Relaxed structures from a DFT study of interstitial Li at the As core of the 30° Shockley partial in BAs (F-43m)

They can include metastable forms and reference structures, such as a clean host or a free molecule. Learned potentials proposed many of the starting structures, and made any amorphous part.

The defect in the dipole's cell (As288B288Li, charge +1), relaxed in r2SCAN:
577
Lattice="18.0959 -16.6167 0.8433 17.1672 16.6167 -0.6945 0 0 13.5337" pbc="T T T"
As 10.554 7.981 -0.268
B 12.537 8.643 -0.168
B 24.259 8.635 -0.211
B 14.599 3.111 -0.055
As 14.536 5.181 -0.113
As 20.401 5.177 -0.092
B 16.491 5.869 -0.091
B 22.339 5.874 -0.137
As 16.469 7.941 -0.104
As 22.319 7.935 -0.147
B 18.424 8.625 -0.1
As 12.548 10.727 -0.147
As 18.427 10.696 -0.076
B 14.527 11.402 -0.085
B 20.379 11.381 -0.096
As 18.513 2.413 -0.019
B 20.447 3.11 -0.046
As 14.573 13.477 -0.017
As 20.402 13.452 -0.04
B 16.548 14.168 0.008
As 16.667 -0.354 0.089
B 12.804 0.311 0.08
B 18.595 0.341 0.068
B 22.655 -2.406 0.223
As 10.906 -0.396 0.154
B 10.94 -2.48 0.256
As 24.708 -5.848 0.379
B 9.052 -5.307 0.402
As 9.052 -3.289 0.398
As 26.687 -3.014 0.421
As 7.09 -5.94 0.499
B 26.681 -5.126 0.471
B 5.176 -2.478 0.609
As 5.224 -0.375 0.744
B 28.708 -2.373 0.774
B 3.342 0.351 0.828
As 34.774 -0.354 0.971
B 32.858 0.354 1.018
As 3.54 2.435 1.008
B 5.545 3.115 1.087
As 28.855 -0.294 1.155
As 5.583 5.194 1.159
B 29.114 3.184 1.295
As 29.139 5.233 1.323
B 7.565 5.866 1.333
B 25.253 5.911 1.443
B 9.562 8.669 1.395
As 27.181 2.522 1.487
As 11.591 5.206 1.539
As 23.323 5.193 1.541
As 13.524 7.956 1.543
As 25.24 7.958 1.451
As 9.628 2.319 1.554
As 21.437 2.421 1.646
B 11.632 3.077 1.603
B 23.361 3.127 1.583
As 17.475 5.175 1.612
B 13.555 5.878 1.563
B 19.421 5.865 1.6
As 19.398 7.932 1.588
B 15.49 8.635 1.584
B 21.345 8.619 1.557
As 15.497 10.71 1.609
As 21.342 10.681 1.576
B 17.461 11.395 1.626
B 21.533 0.35 1.729
As 15.585 2.41 1.666
B 17.527 3.106 1.661
As 17.499 13.468 1.688
B 19.457 14.162 1.678
B 17.749 -13.473 1.845
As 8.088 -0.577 1.753
As 13.754 -0.369 1.809
As 19.602 -0.349 1.761
As 25.398 -0.293 1.753
B 9.907 0.281 1.821
B 15.682 0.339 1.771
As 15.791 -14.172 1.854
As 17.795 -11.401 1.906
B 19.757 -10.71 1.924
As 19.776 -8.635 1.949
B 15.865 -7.945 1.946
As 15.851 -5.878 1.934
B 17.796 -5.184 1.923
As 17.753 -3.114 1.874
B 13.84 -2.439 1.888
B 19.697 -2.42 1.87
B 13.914 -10.699 1.958
As 13.919 -8.637 1.976
B 21.74 -7.947 1.992
As 21.735 -5.868 1.974
B 11.946 -5.215 1.991
B 23.698 -5.17 2.036
As 11.915 -3.149 1.952
As 23.666 -3.09 1.965
B 25.619 -2.356 2.022
As 25.689 -8.65 2.141
B 10.023 -7.983 2.078
As 10.016 -5.935 2.086
B 8.068 -2.58 2.082
As 27.677 -5.846 2.208
B 6.118 -5.259 2.215
B 27.168 0.57 2.174
As 6.127 -3.207 2.252
B 29.665 -5.19 2.377
B 6.345 0.314 2.414
As 29.707 -3.109 2.45
B 31.711 -2.438 2.526
As 2.383 -0.361 2.503
B 0.465 0.35 2.55
As 31.905 -0.353 2.695
B 30.028 0.35 2.776
As 6.544 2.384 2.772
As 30.081 2.453 2.927
B 28.169 5.921 3.036
B 8.561 3.032 3.117
B 26.208 3.286 3.139
As 8.574 5.141 3.06
As 26.208 5.289 3.132
As 10.552 7.964 3.122
B 10.546 5.866 3.171
B 22.345 5.873 3.245
As 22.322 7.934 3.236
B 12.53 8.643 3.22
B 24.267 8.624 3.172
As 12.544 10.728 3.241
As 12.634 2.395 3.326
As 24.327 2.458 3.279
B 14.583 3.105 3.332
B 20.454 3.108 3.336
As 14.535 5.179 3.278
As 20.406 5.176 3.29
B 16.49 5.868 3.294
As 16.469 7.94 3.28
B 18.424 8.627 3.284
As 18.43 10.698 3.306
B 14.522 11.402 3.304
B 20.384 11.384 3.287
As 20.416 13.457 3.34
B 18.616 0.343 3.446
B 24.362 0.368 3.391
As 18.519 2.413 3.364
As 14.565 13.478 3.374
B 16.54 14.169 3.397
As 18.699 -14.176 3.525
As 16.684 -0.353 3.469
As 22.477 -0.336 3.459
B 12.743 0.324 3.485
B 14.848 -13.464 3.574
B 20.675 -13.476 3.551
As 14.879 -11.396 3.629
As 20.727 -11.402 3.617
B 16.829 -10.706 3.609
As 16.841 -8.636 3.633
B 18.794 -7.945 3.637
As 18.783 -5.874 3.624
B 14.869 -5.192 3.626
B 20.737 -5.183 3.645
As 14.829 -3.125 3.581
As 20.694 -3.112 3.588
B 10.927 -2.468 3.647
B 16.763 -2.424 3.553
B 22.641 -2.406 3.611
As 10.813 -0.405 3.568
B 22.702 -10.719 3.682
As 11.004 -8.653 3.745
As 22.728 -8.635 3.701
B 12.944 -7.953 3.68
As 12.932 -5.892 3.672
B 24.702 -7.946 3.799
As 24.71 -5.849 3.762
B 9.028 -5.243 3.792
As 9.014 -3.177 3.792
As 26.702 -3.028 3.798
As 7.089 -5.936 3.883
B 26.687 -5.133 3.853
B 5.205 -2.481 3.99
B 27.229 0.565 3.998
B 28.736 -2.39 4.136
As 5.338 -0.394 4.102
B 3.412 0.342 4.183
As 34.749 -0.354 4.381
As 28.987 -0.317 4.416
B 32.828 0.352 4.431
As 3.554 2.429 4.383
B 5.55 3.108 4.458
As 5.593 5.19 4.535
B 29.134 3.193 4.646
As 27.214 2.514 4.717
As 29.145 5.237 4.696
B 7.577 5.859 4.702
B 9.562 8.67 4.778
As 9.62 2.353 4.898
As 11.561 5.169 4.888
As 23.32 5.195 4.933
B 13.529 5.867 4.944
B 25.251 5.914 4.856
As 13.518 7.946 4.925
As 25.24 7.96 4.854
B 21.343 8.618 4.94
As 25.525 -0.278 5.013
As 15.585 2.412 5.045
As 21.432 2.421 5.039
B 11.592 3.085 4.955
B 17.526 3.106 5.042
B 23.356 3.129 4.974
As 17.476 5.176 4.994
B 19.422 5.865 4.982
As 19.398 7.932 4.971
B 15.486 8.63 4.967
As 15.498 10.705 4.991
As 21.339 10.679 4.961
B 17.462 11.392 5.008
B 15.691 0.341 5.141
B 21.514 0.349 5.138
As 17.504 13.466 5.067
B 19.463 14.161 5.056
As 15.784 -14.173 5.246
B 17.744 -13.472 5.234
As 13.769 -0.364 5.171
As 19.591 -0.349 5.164
As 17.793 -11.401 5.292
B 13.917 -10.696 5.338
B 19.755 -10.708 5.31
As 19.776 -8.633 5.333
B 15.865 -7.944 5.33
As 15.85 -5.878 5.319
B 17.795 -5.185 5.307
As 11.919 -3.15 5.329
As 17.751 -3.115 5.259
As 23.68 -3.078 5.343
B 13.843 -2.436 5.265
B 19.694 -2.42 5.257
B 9.795 0.297 5.251
As 13.921 -8.636 5.36
B 21.741 -7.943 5.376
As 21.739 -5.864 5.357
B 11.948 -5.216 5.37
B 23.704 -5.162 5.417
B 25.645 -2.343 5.385
As 25.692 -8.656 5.522
B 10.024 -7.984 5.451
As 10.018 -5.937 5.45
B 8.043 -2.566 5.548
As 27.674 -5.846 5.595
B 6.114 -5.262 5.602
As 6.115 -3.213 5.651
B 29.658 -5.184 5.766
As 29.694 -3.099 5.846
B 31.692 -2.432 5.918
As 8.032 -0.563 5.913
As 2.413 -0.362 5.863
B 6.232 0.334 5.852
B 0.497 0.351 5.915
As 31.807 -0.34 6.11
B 29.857 0.384 6.198
As 6.524 2.397 6.162
As 30.031 2.465 6.318
As 8.57 5.143 6.442
B 28.174 5.908 6.418
B 8.56 3.037 6.481
B 26.27 3.116 6.511
As 26.243 5.198 6.509
B 10.548 5.859 6.535
As 10.553 7.957 6.5
B 22.339 5.875 6.63
As 22.319 7.935 6.62
B 12.529 8.64 6.599
B 24.259 8.636 6.556
As 12.547 10.724 6.62
B 24.512 0.381 6.739
As 12.632 2.402 6.684
As 18.513 2.413 6.748
As 24.349 2.44 6.654
B 14.581 3.108 6.711
B 20.447 3.11 6.721
As 14.531 5.18 6.654
As 20.401 5.178 6.675
B 16.487 5.868 6.676
As 16.467 7.939 6.663
B 18.423 8.625 6.667
As 18.426 10.696 6.69
B 14.525 11.4 6.682
B 20.379 11.381 6.671
As 14.572 13.475 6.75
As 20.402 13.452 6.726
As 22.559 -0.336 6.82
B 12.799 0.331 6.845
B 18.595 0.342 6.834
B 16.548 14.168 6.774
As 18.709 -14.176 6.904
B 20.682 -13.477 6.927
B 16.758 -2.424 6.938
As 10.906 -0.39 6.921
As 16.666 -0.354 6.855
B 14.825 -13.47 6.962
As 14.87 -11.399 7.013
As 20.732 -11.404 6.996
B 16.824 -10.708 6.994
As 16.84 -8.637 7.016
B 18.794 -7.945 7.02
As 18.785 -5.872 7.007
B 14.865 -5.192 7.01
B 20.74 -5.18 7.028
As 14.824 -3.124 6.965
As 20.701 -3.107 6.97
B 10.94 -2.475 7.024
B 22.654 -2.405 6.99
B 22.707 -10.722 7.059
As 10.998 -8.653 7.128
As 22.73 -8.637 7.082
B 12.941 -7.956 7.064
As 12.926 -5.893 7.056
As 24.708 -5.849 7.145
B 24.702 -7.947 7.178
B 9.052 -5.305 7.169
B 26.681 -5.125 7.237
As 9.053 -3.285 7.165
As 26.687 -3.013 7.188
As 7.09 -5.939 7.266
B 5.176 -2.476 7.375
B 28.708 -2.372 7.541
As 5.224 -0.374 7.508
B 3.342 0.352 7.594
As 34.774 -0.355 7.738
B 32.858 0.354 7.785
As 3.541 2.435 7.773
B 5.543 3.115 7.845
As 28.855 -0.294 7.922
As 5.589 5.194 7.921
B 29.115 3.184 8.062
As 29.139 5.233 8.09
B 7.573 5.862 8.08
B 25.253 5.911 8.21
As 25.24 7.958 8.218
B 9.563 8.669 8.153
As 9.646 2.363 8.257
As 27.181 2.522 8.254
B 11.604 3.095 8.324
B 23.361 3.127 8.35
As 11.566 5.175 8.255
As 23.323 5.193 8.308
B 13.532 5.871 8.324
As 13.519 7.949 8.306
B 15.485 8.632 8.35
B 21.345 8.62 8.324
As 21.342 10.682 8.343
As 15.581 2.411 8.427
As 21.437 2.421 8.413
B 17.524 3.105 8.426
As 17.475 5.175 8.376
B 19.421 5.865 8.366
As 19.399 7.932 8.354
As 15.496 10.708 8.375
B 17.46 11.394 8.393
B 19.457 14.161 8.445
As 8.092 -0.567 8.515
As 19.602 -0.349 8.528
As 25.398 -0.293 8.52
B 15.68 0.34 8.538
B 21.533 0.35 8.496
As 17.499 13.468 8.454
As 15.791 -14.172 8.621
B 17.748 -13.473 8.611
As 17.753 -3.114 8.64
B 19.697 -2.42 8.637
As 13.752 -0.366 8.569
B 9.902 0.311 8.576
As 17.795 -11.401 8.673
B 13.914 -10.699 8.725
B 19.756 -10.71 8.69
As 13.919 -8.638 8.743
As 19.776 -8.635 8.716
B 15.865 -7.945 8.712
As 15.851 -5.878 8.701
As 21.735 -5.868 8.74
B 17.796 -5.184 8.689
As 11.915 -3.148 8.716
As 23.666 -3.089 8.732
B 13.839 -2.437 8.653
B 10.023 -7.983 8.845
B 21.74 -7.946 8.757
B 11.946 -5.215 8.758
B 23.697 -5.169 8.801
B 8.069 -2.572 8.847
B 25.619 -2.355 8.788
As 25.691 -8.654 8.903
As 10.016 -5.934 8.852
B 27.168 0.57 8.941
As 27.677 -5.848 8.973
B 6.119 -5.257 8.981
As 6.129 -3.204 9.018
B 29.665 -5.19 9.142
As 29.706 -3.109 9.217
B 6.345 0.315 9.177
B 31.711 -2.439 9.293
As 2.383 -0.361 9.269
B 0.465 0.35 9.317
As 31.905 -0.353 9.462
B 30.028 0.35 9.542
As 6.543 2.385 9.527
As 30.081 2.453 9.694
B 8.558 3.037 9.834
As 8.571 5.145 9.815
B 28.169 5.921 9.803
B 26.208 3.286 9.906
As 26.208 5.289 9.899
B 10.544 5.867 9.898
As 10.552 7.965 9.878
B 24.267 8.624 9.939
As 12.633 2.392 10.05
As 24.327 2.458 10.046
As 14.534 5.178 10.032
B 22.345 5.873 10.012
As 16.468 7.94 10.045
As 22.322 7.935 10.003
B 12.53 8.643 9.982
B 18.424 8.626 10.05
As 12.544 10.729 10.006
As 18.519 2.413 10.129
B 14.582 3.105 10.095
B 20.454 3.108 10.103
As 20.406 5.176 10.057
B 16.489 5.867 10.058
As 18.43 10.698 10.072
B 14.522 11.402 10.07
B 20.384 11.384 10.053
As 14.565 13.478 10.14
As 20.416 13.457 10.106
As 16.684 -0.353 10.234
As 22.477 -0.336 10.226
B 12.743 0.324 10.248
B 18.616 0.343 10.213
B 24.362 0.368 10.158
B 16.54 14.168 10.164
As 18.699 -14.176 10.291
B 14.848 -13.464 10.341
B 20.674 -13.475 10.314
As 14.83 -3.125 10.346
B 16.763 -2.424 10.32
As 10.812 -0.403 10.32
As 14.879 -11.396 10.396
As 20.727 -11.402 10.382
B 16.829 -10.706 10.376
B 22.702 -10.719 10.441
As 16.841 -8.636 10.4
B 12.944 -7.953 10.447
B 18.794 -7.945 10.403
As 12.932 -5.892 10.438
As 18.783 -5.874 10.391
B 14.869 -5.192 10.393
B 20.737 -5.183 10.412
As 20.694 -3.112 10.355
B 10.927 -2.467 10.41
B 22.641 -2.406 10.377
As 11.004 -8.653 10.512
As 22.728 -8.635 10.465
As 24.71 -5.848 10.527
B 24.701 -7.944 10.558
As 7.089 -5.936 10.649
B 9.028 -5.242 10.558
B 26.687 -5.132 10.616
As 9.014 -3.176 10.556
As 26.702 -3.027 10.565
B 5.205 -2.481 10.755
B 27.229 0.565 10.765
B 28.736 -2.389 10.903
As 5.339 -0.394 10.865
B 3.412 0.342 10.949
As 34.749 -0.355 11.147
As 3.552 2.429 11.147
As 28.987 -0.317 11.183
B 32.828 0.352 11.198
B 5.549 3.11 11.213
As 5.586 5.192 11.296
B 29.134 3.193 11.412
B 7.564 5.869 11.446
As 27.214 2.514 11.484
As 29.145 5.237 11.463
B 9.561 8.672 11.535
As 9.59 2.32 11.611
As 11.578 5.199 11.608
B 25.251 5.914 11.623
As 25.239 7.96 11.621
B 11.612 3.069 11.673
B 23.356 3.129 11.741
As 23.32 5.195 11.7
B 13.547 5.873 11.706
B 19.421 5.865 11.748
As 19.398 7.931 11.737
As 13.522 7.952 11.688
B 15.489 8.632 11.733
B 21.343 8.618 11.707
As 21.339 10.678 11.728
As 25.525 -0.278 11.779
As 15.588 2.411 11.806
As 21.432 2.421 11.805
B 17.528 3.106 11.808
As 17.476 5.176 11.759
As 15.499 10.707 11.757
B 17.463 11.393 11.774
As 17.504 13.466 11.834
B 19.464 14.161 11.823
As 13.771 -0.368 11.932
As 19.591 -0.349 11.931
B 15.692 0.339 11.908
B 21.514 0.349 11.905
As 15.784 -14.173 12.012
B 17.744 -13.472 12.001
As 17.751 -3.115 12.026
B 13.843 -2.439 12.031
B 19.694 -2.42 12.024
B 9.794 0.279 12.013
As 17.793 -11.401 12.059
B 13.917 -10.696 12.104
B 19.755 -10.708 12.075
As 13.921 -8.636 12.127
As 19.776 -8.633 12.1
B 15.865 -7.944 12.096
B 21.741 -7.944 12.142
As 15.85 -5.878 12.086
As 21.739 -5.864 12.123
B 11.948 -5.216 12.136
B 17.795 -5.185 12.074
As 11.919 -3.15 12.093
As 23.68 -3.078 12.11
B 10.024 -7.984 12.218
As 10.018 -5.937 12.216
B 23.704 -5.163 12.183
B 25.645 -2.343 12.151
As 25.688 -8.648 12.284
B 8.042 -2.57 12.314
As 27.673 -5.843 12.359
B 6.113 -5.263 12.369
As 6.114 -3.215 12.417
B 29.659 -5.183 12.532
As 29.694 -3.098 12.613
As 2.414 -0.362 12.63
B 6.23 0.328 12.617
B 31.692 -2.431 12.685
As 8.03 -0.569 12.682
B 0.497 0.351 12.682
As 31.807 -0.34 12.877
As 6.502 2.392 12.925
B 29.857 0.384 12.965
As 30.032 2.465 13.084
B 8.517 3.018 13.227
As 8.524 5.175 13.201
B 28.174 5.908 13.184
B 26.27 3.116 13.278
As 26.242 5.198 13.275
B 10.554 5.903 13.294
As 24.349 2.44 13.421
Li 10.562 3.765 13.374
B 24.512 0.381 13.506
As 12.669 2.376 13.458
As 22.559 -0.336 13.587
As 18.71 -14.176 13.671
B 14.825 -13.47 13.728
B 20.683 -13.477 13.694
As 14.824 -3.124 13.732
As 20.701 -3.107 13.737
B 16.758 -2.425 13.705
As 14.871 -11.399 13.78
As 20.731 -11.404 13.764
B 16.824 -10.708 13.76
B 22.707 -10.722 13.826
As 16.84 -8.637 13.783
As 22.729 -8.637 13.849
B 12.941 -7.956 13.831
B 18.794 -7.945 13.787
As 12.926 -5.893 13.822
As 18.785 -5.872 13.774
B 14.865 -5.193 13.777
B 20.74 -5.18 13.795
As 10.998 -8.653 13.895
B 24.701 -7.946 13.945
